[r2SCAN] KLaSSe (R3m, #160), (112̄0) facet, 8.6 Å thick layer: electron affinity = 1.9 eV
[r2SCAN] LaZnC (lanthanum zinc carbide) (C2/m, #12), Ni dopant on a Zn site, 1-in-8 replacement: lattice constant a = 7.703 Å, lattice constant b = 4.003 Å, lattice constant c = 8.019 Å, mean distance from the doped site to its 3 nearest neighbours = 2.374 Å, change in volume per atom = -1.891 %
[r2SCAN] Ca₂CuN₂ (calcium copper nitride) (I4/mmm, #139), neutral N on the Cu site, 25 atoms per supercell: mean outward shift of the defect site's first shell of neighbours = -0.616 Å, largest shift of a host atom = 0.616 Å
[HSE06] pyrite-type SnO2 (Pa-3), Si substituting for O, 12.5% Si: computed widest gap near the Fermi level = 1.239 eV, computed gap between filled and empty levels = 0.753 eV [measured: undoped SnO2 (P42/mnm): band gap 3.5 eV (approximate)]
[PBEsol] Y₂LuScO₆ (yttrium lutetium scandium oxide) (P6̄m2, #187), Cl dopant on an O site (next to 3 Lu), 1-in-18 replacement (remark: doubtful): net spin moment of the cell = 0.375 μB, largest spin moment on one atom = 0.021 μB
[PBEsol] A15 Cr₃Ge, Al dopant on a Ge site, 1-in-8 replacement: substitution energy = 0.3 eV
[GFN1-xTB (tight binding)] Nb₂WMoSe₈ (niobium tungsten molybdenum selenide) (P3m1, #156) (remark: doubtful: it relaxed to a cell whose proportions differ from the given one's by over 8%): density of states within about 0.4 eV of the Fermi level = 0.570 states/eV per atom
[PBEsol+SOC] Au2Zn2In (P4/mbm), (100) surface, 7.8 Å film: density of states within about 0.2 eV of the Fermi level = 0.351 states/eV per atom
[PET-OMAD-S (machine-learned potential)] NaH₃ZnO₃ (P4₂bc, #106): volume = 9 Å³ per atom
[HSE06] Sc₄AsTe₄ (C2/m, #12): computed band gap = 0.0 eV
[vdW-DF3-opt1] AgCu₂PS₄ (Pmn2₁, #31), Pb dopant on an Ag site, 1-in-4 replacement: computed widest gap near the Fermi level = 0.678 eV, computed gap between filled and empty levels = 0.000 eV
[PBEsol] In₃Al₄As₇ (indium aluminum arsenide) (Cm, #8), neutral As vacancy (site 5 of 7), 42-atom cell, chemical potentials of the pure elements (remark: doubtful): defect formation energy = 2.3 eV
[PBEsol] PbF₃ (lead fluoride) (Fm3̄m, #225), (001) facet, 13.5 Å thick layer: surface energy = 0.2 J/m²
[mTASK] intermetallic Th₃Pt₄ (R3̄, #148): density of states within about 0.4 eV of the Fermi level = 0.549 states/eV per atom
[HSE06] CdGa₂GeO₆ (C2/c, #15), (001) facet, 5.2 Å thick layer: computed band gap = 3.3 eV
[r2SCAN] Ti₆In₂O (titanium indium oxide) (Fm3̄m, #225), (111) facet, 9.5 Å thick layer: work function = 4.5 eV
[r2SCAN+rVV10] intermetallic HfMnIr₂ (Pmmm, #47), neutral Ir on the Mn site, 32 atoms per supercell: density of states within about 0.4 eV of the Fermi level = 0.387 states/eV per atom, spin polarisation near the Fermi level = 3.25 %, net spin moment of the cell = 3.642 μB, largest spin moment on one atom = 3.921 μB
[PBEsol] Ca₄BiTe₂Br (I4/mmm, #139), (100) facet, 12.5 Å thick layer: electron affinity = 3.0 eV
[HSE06] intermetallic Zr₈Ni₃Au (C222, #21), Pt dopant on a Ni site (site 1 of 3), 1-in-9 replacement (remark: doubtful: it includes the strain energy of another functional's geometry): substitution energy = -1.8 eV
[PBEsol] HfZr₂N₃ (hafnium zirconium nitride) (P2₁/m, #11): bulk modulus = 273 GPa
[LAK] Pt₄S₃Se₅, free-standing 2D crystal: computed widest gap near the Fermi level = 1.778 eV, computed gap between filled and empty levels = 1.778 eV
[r2SCAN+rVV10] InFeB₂O₆ (R3̄, #148) (remark: not the ground state): largest spin moment on one atom = 4.130 μB
[r2SCAN] In₂GaBSb₄ (Pmm2, #25), neutral Ga vacancy, 32 atoms per supercell: density of states within about 0.4 eV of the Fermi level = 0.317 states/eV per atom
[r2SCAN-L] scheelite-type zirconium germanate, vanadium dopant on a Zr site, 1-in-8 replacement: net spin moment of the cell = 0.999 μB, largest spin moment on one atom = 1.015 μB